Calculated properties

Task: estimate the r2SCAN+U+rVV10 result for C7H9CoNO7 (P-1).
Answer: average Bader charge of N -1.35 e, average Bader charge of H 0.46 e, average Bader charge of Co 1.47 e, average Bader charge of C 0.66 e and average Bader charge of O -1.27 e

Task: estimate the r2SCAN result for Ga₂PtTi₂ (P4/mbm).
Answer: average Bader charge of Ti 1.36 e, average Bader charge of Pt -1.61 e and average Bader charge of Ga -0.55 e

Task: estimate the r2SCAN result for ZnTaHf₂ (P4/mmm).
Answer: average Bader charge of Hf 0.98 e, average Bader charge of Ta -0.86 e and average Bader charge of Zn -1.11 e

Q: What does r2SCAN+U give for 4H hexagonal perovskite CrBaO₃?
A: The average Bader charge of Ba is 1.61 e, the average Bader charge of Cr is 2.00 e and the average Bader charge of O is -1.20 e.

Q: What does r2SCAN give for CuY₂Si (Amm2)?
A: The average Bader charge of Y is 1.60 e, the average Bader charge of Cu is -1.43 e and the average Bader charge of Si is -1.77 e.

Q: What does r2SCAN+rVV10 give for Ag₂BaGeSeS₃ (P1)?
A: The average Bader charge of Ag is 0.36 e, the average Bader charge of Ba is 1.51 e, the average Bader charge of Ge is 1.34 e, the average Bader charge of Se is -0.79 e and the average Bader charge of S is -0.93 e.

Task: estimate the r2SCAN+U result for Ba3NiNb2O9 (P-3m1).
Answer: average Bader charge of Ba 1.59 e, average Bader charge of Ni 1.37 e, average Bader charge of Nb 2.80 e and average Bader charge of O -1.31 e

Task: estimate the r2SCAN result for SnPtRu₂Sc₄ (R3̄m).
Answer: average Bader charge of Sc 1.54 e, average Bader charge of Ru -1.52 e, average Bader charge of Pt -2.02 e and average Bader charge of Sn -1.10 e

Task: estimate the r2SCAN+U result for NiNaHP₂O₇ (P1̄).
Answer: average Bader charge of Na 0.90 e, average Bader charge of Ni 1.45 e, average Bader charge of H 0.66 e, average Bader charge of P 3.88 e and average Bader charge of O -1.54 e

Task: estimate the r2SCAN result for AcBrF₂ (Cmcm).
Answer: average Bader charge of Ac 2.42 e, average Bader charge of Br -0.74 e and average Bader charge of F -0.84 e

Q: What does r2SCAN give for Ni₃Co₂Fe₅ (C2/m)?
A: The average Bader charge of Fe is 0.32 e, the average Bader charge of Co is -0.22 e and the average Bader charge of Ni is -0.39 e.

Task: estimate the r2SCAN result for Sc5ZrSn3 (P63/mcm).
Answer: average Bader charge of Sc 1.20 e, average Bader charge of Zr 0.55 e and average Bader charge of Sn -2.18 e

Task: estimate the r2SCAN+rVV10 result for DyNd₂Tl₃Te₆ (C2/m).
Answer: average Bader charge of Tl 0.50 e, average Bader charge of Nd 1.75 e, average Bader charge of Dy 1.77 e and average Bader charge of Te -1.12 e

Q: What does r2SCAN+U+rVV10 give for MoSeBr₃ (P2/c)?
A: The average Bader charge of Mo is 1.48 e, the average Bader charge of Se is -0.06 e and the average Bader charge of Br is -0.48 e.

Q: What does r2SCAN give for AlZn₃Nb₁₂ (Pmmm)?
A: The average Bader charge of Nb is 0.21 e, the average Bader charge of Zn is -0.78 e and the average Bader charge of Al is -0.19 e.

Task: estimate the r2SCAN result for Al₂Se₃O₁₂ (R3̄).
Answer: average Bader charge of Al 2.63 e, average Bader charge of Se 3.12 e and average Bader charge of O -1.22 e

Task: estimate the r2SCAN result for InZn₂AuSr (I4mm).
Answer: average Bader charge of Sr 1.43 e, average Bader charge of Au -1.16 e, average Bader charge of Zn 0.02 e and average Bader charge of In -0.31 e

Q: What does r2SCAN give for CuNi₇ (Fm3̄m)?
A: The average Bader charge of Ni is -0.01 e and the average Bader charge of Cu is 0.06 e.

Q: What does r2SCAN+rVV10 give for PtSeS (C2/m)?
A: The average Bader charge of Pt is 0.36 e, the average Bader charge of Se is -0.06 e and the average Bader charge of S is -0.30 e.

Task: estimate the r2SCAN+rVV10 result for La₆AsSe₅ (C2/m).
Answer: average Bader charge of La 1.56 e, average Bader charge of As -1.86 e and average Bader charge of Se -1.51 e

Task: estimate the r2SCAN result for Pd₂SrGe (R3̄m).
Answer: average Bader charge of Sr 1.42 e, average Bader charge of Pd -0.67 e and average Bader charge of Ge -0.07 e

Task: estimate the r2SCAN result for CuAu5In2 (Pbam).
Answer: average Bader charge of Cu 0.35 e, average Bader charge of Au -0.42 e and average Bader charge of In 0.89 e

Q: What does r2SCAN give for V₆C₂N (P3̄m1)?
A: The average Bader charge of V is 0.92 e, the average Bader charge of C is -1.86 e and the average Bader charge of N is -1.78 e.

Task: estimate the r2SCAN result for Zn₆MgSc₅ (Immm).
Answer: average Bader charge of Sc 1.44 e, average Bader charge of Mg 1.53 e and average Bader charge of Zn -1.45 e